Calculated properties

ordered Cd0.5Zn0.5Se0.75S0.25 (space group Fmm2) by PET-OMat-S+D3(BJ) (machine-learned potential) → G_VRH 20.59 GPa, Hill-averaged Young's modulus 55.25 GPa, frequency of the highest optical mode at Γ in the computed cell 281.1 cm⁻¹, CdZnS2–CdZnSe2 mixing energy (P-4m2 endmembers as reference) 2.957 meV/atom